Computed values

WS2 (P63/mmc), 2H polytype, in shear on (0001) along [2-1-10], other stresses relaxed by r²SCAN+rVV10 -> strain normal to the plane (at 1.4% shear strain) 0.0 %, strain normal to the plane (at 3.5% shear strain) 0.3 %, strain normal to the plane (at 5.2% shear strain) 0.6 %, strain normal to the plane (at 6.1% shear strain) 0.8 %, strain normal to the plane (at 7% shear strain) 1.0 %, strain normal to the plane (at 7.9% shear strain) 1.2 %
TiAl (titanium aluminide) (P4/mmm), CuAu-type (L1₀), relaxed shear in the (111)[11-2] slip system by r2SCAN meta-GGA (remark: run without spin, though a magnetic state lies lower at the highest stress; past the first instability in r2SCAN) -> strain normal to the plane (at 14% shear strain) 0.8 %, strain normal to the plane (at 17.5% shear strain) 1.1 %, strain normal to the plane (at 21% shear strain) 1.3 %, strain normal to the plane (at 22.8% shear strain) 1.4 %, strain normal to the plane (at 24.5% shear strain) 1.4 %
CoSi (cobalt monosilicide) (P2_13), B20 structure, shear strain on (001) in the [100] direction, with all other stresses relaxed by r2SCAN meta-GGA -> strain normal to the plane (at 18.6% shear strain) 1.3 %, strain normal to the plane (at 19.2% shear strain) 1.2 %, strain normal to the plane (at 20.1% shear strain) 1.2 %, strain normal to the plane (at 21% shear strain) 0.8 %
BeSe (beryllium selenide) (F-43m), sheared along [1-10] on (111), cell otherwise free to relax by r2SCAN meta-GGA -> strain normal to the plane (at 1.4% shear strain) 0.0 %, strain normal to the plane (at 3.5% shear strain) 0.0 %, strain normal to the plane (at 7% shear strain) 0.1 %, strain normal to the plane (at 10.5% shear strain) 0.3 %, strain normal to the plane (at 14% shear strain) 0.5 %, strain normal to the plane (at 17.5% shear strain) 0.6 %
CoSi2 (Fm-3m), fluorite-type structure, in shear on (110) along [1-10], other stresses relaxed by r2SCAN meta-GGA -> strain normal to the plane (at 1.4% shear strain) 0.0 %, strain normal to the plane (at 3.5% shear strain) 0.1 %, strain normal to the plane (at 7% shear strain) 0.3 %, strain normal to the plane (at 10.5% shear strain) 0.7 %, strain normal to the plane (at 14% shear strain) 1.0 %, strain normal to the plane (at 17.5% shear strain) 1.5 %
GaN (gallium nitride) (P6_3mc), ordered alloy with indium at a site fraction x = 1/4 on the gallium sublattice, wurtzite phase, neutral P3m1 Ga3InN4 cell with complete (0001) layers of In, sheared on the (10-10) plane in the [-12-10] direction, remaining stresses relaxed to zero by r2SCAN meta-GGA -> strain normal to the plane (at 21% shear strain) 2.7 %, strain normal to the plane (at 24.5% shear strain) 3.3 %, strain normal to the plane (at 28% shear strain) 3.9 %, strain normal to the plane (at 29.8% shear strain) 4.2 %, strain normal to the plane (at 31.5% shear strain) 4.4 %
ScN (scandium nitride) (Fm-3m), sheared along [1-10] on (110), cell otherwise free to relax by r2SCAN meta-GGA (remark: past the first instability in r2SCAN) -> strain normal to the plane (at 28% shear strain) 7.4 %, strain normal to the plane (at 31.5% shear strain) 9.0 %, strain normal to the plane (at 35% shear strain) 10.6 %
ZrC (Fm-3m), in shear on (001) along [110], other stresses relaxed by r2SCAN meta-GGA -> strain normal to the plane (at 21% shear strain) 1.6 %, strain normal to the plane (at 24.5% shear strain) 2.5 %, strain normal to the plane (at 28% shear strain) 3.5 %, strain normal to the plane (at 31.5% shear strain) 4.6 %
Mo2C (dimolybdenum carbide) (Pbcn), ζ-Fe2N type, a < c < b, shear system (010)[100] with the other five stress components relaxed by r2SCAN meta-GGA (remark: past the first instability in r2SCAN) -> strain normal to the plane (at 17.5% shear strain) -0.2 %, strain normal to the plane (at 21% shear strain) -0.4 %, strain normal to the plane (at 24.5% shear strain) 0.0 %, strain normal to the plane (at 28% shear strain) 0.5 %
ZnS (P63mc), wurtzite structure, in shear on (0001) along [1-100], other stresses relaxed by r2SCAN meta-GGA -> strain normal to the plane (at 21% shear strain) -0.3 %, strain normal to the plane (at 24.5% shear strain) -0.5 %, strain normal to the plane (at 28% shear strain) -0.8 %, strain normal to the plane (at 30.2% shear strain) -0.9 %, strain normal to the plane (at 31.5% shear strain) -1.1 %, strain normal to the plane (at 33.2% shear strain) -1.2 %
Hf (hafnium) (P6_3/mmc), sheared along [-12-10] on (10-10), cell otherwise free to relax by r2SCAN meta-GGA -> strain normal to the plane (at 12.2% shear strain) 2.4 %, strain normal to the plane (at 14% shear strain) 3.5 %
Ge3N4 (P63/m), β-Si3N4-type structure, in shear on (01-10) along [0001], other stresses relaxed by r2SCAN meta-GGA -> strain normal to the plane (at 1.4% shear strain) 0.0 %, strain normal to the plane (at 3.5% shear strain) 0.0 %, strain normal to the plane (at 7% shear strain) 0.0 %, strain normal to the plane (at 10.5% shear strain) -0.1 %, strain normal to the plane (at 14% shear strain) -0.2 %, strain normal to the plane (at 17.5% shear strain) -0.5 %
Si (silicon) (Fd-3m), ordered alloy with selenium at a site fraction x = 1/16 on the silicon sublattice, electrically neutral R3m cell of Si15Se, shear loading along [11-2] on (111), fully relaxed apart from the imposed shear by r2SCAN meta-GGA (remark: the cell distorts with no load, and only one orientation of that was followed; a metastable form, as the cell has a lower one with no load) -> strain normal to the plane (at 11.8% shear strain) 0.1 %
CoAl (cobalt aluminide) (Pm-3m), sheared along [001] on (110), cell otherwise free to relax by r2SCAN meta-GGA (remark: run without spin, though a magnetic state lies lower at the highest stress) -> strain normal to the plane (at 1.4% shear strain) 0.0 %, strain normal to the plane (at 3.5% shear strain) 0.2 %, strain normal to the plane (at 7% shear strain) 0.7 %, strain normal to the plane (at 10.5% shear strain) 1.4 %, strain normal to the plane (at 14% shear strain) 2.4 %, strain normal to the plane (at 17.5% shear strain) 3.5 %